Calculated properties

| Compound | Theory | Work of separation W_sep [J/m²] | Minimum distance across the interface d_min [Å] | Interface dipole Δ [eV] |
|---|---|---|---|---|
| Fm-3m CaF2(111) on P63/mmc BaAgSb(10-10) | r²SCAN+rVV10 | 0.229 | 2.41 | -0.216 |